Formula, Functional, Remark, log10 of an upper bound on the high-pressure rate constant in s⁻¹ at 200 °C, log10 of an upper bound on the high-pressure rate constant in s⁻¹ at 300 °C, log10 of an upper bound on the high-pressure rate constant in s⁻¹ at 400 °C
gas-phase reaction Ta(NEt)F3 → Ta(NEt)F2 + F, a collision-limit estimate on r²SCAN-D4//PBE0-D3(BJ), not checked against measurements, -51.4, -39.4, -31.0
gas-phase reaction Te(NHtBu)2 → Te(NHtBu) + NHtBu, a collision-limit estimate on PBE0-D3(BJ), not checked against measurements, -0.9, 2.9, 5.6
gas-phase reaction [Ga(NHMe)3]2 → 2 Ga(NHMe)3, a collision-limit estimate on r²SCAN-D4//PBE0-D3(BJ), not checked against measurements, 2.5, 5.5, 7.7
gas-phase reaction Si(NMe2)(OiPr)3 → Si(NMe2)(OiPr)2 + OiPr, a collision-limit estimate on CCSD(T)//PBE0-D3(BJ), not checked against measurements, -37.5, -27.3, -20.1